DFT results

Within CCSD(T)//ωB97X-D3(BJ), the gas-phase ion-pair formation e⁻ + SiMe3I → SiMe3⁺ + I⁻ + e⁻ (remark: not checked against measurements) is found to have a thermochemical threshold E_th(0 K) of 6.79 eV.
a short-circuited Pt(001)/BaTiO₃(001)/Pt(001) capacitor with a tetragonal P4mm film (17-cation-layer film, TiO₂ termination, biaxial epitaxial strain of -2%, fcc-Pt strained to the film lattice, abrupt monodomain model) was studied in r2SCAN+rVV10 (remark: not checked against measurements; carriers spilled into the film in r2SCAN+rVV10, so barriers and fields reflect a pinned band edge, not the interface), where its out-of-plane polarization at the film center normalized to the bulk value equals 87 %.
The reaction Si-H + H2 → Si-H + H2 of one molecule with one Si-H bond in a-SiCN:H with 39 at.% H (modeled as Si₃₆N₂₂C₂₈H₅₄) (Si–H 1.5 Å, one bond taken as typical, target Si bearing 1 H, 1 N and 2 C, outgoing H linked to 1 Si) was studied in r2SCAN on r2SCAN+rVV10 geometries (remark: barely checked against measurements; the glass is a bond-switching model; other bonds change too; probably about 0.2 eV too low, to judge by coupled cluster on molecules), where its transition-state energy relative to the gas-phase molecule and pristine glass equals 2.64 eV and its E_a (from the molecule's lowest state next to the bond) equals 2.65 eV.
One Ne atom in densified amorphous SiO2 (at one cell's lowest site, centred 2.63 Å from the nearest atom of the undisturbed glass, closest contact Ne to O 2.71 Å) was studied in r2SCAN+rVV10 (remark: not checked against measurements; the glass is a bond-switching model), where its insertion energy (from the gas phase, negative when bound) equals -0.08 eV and its E_sol(with ZPE) − E_sol(without ZPE) equals 0.02 eV.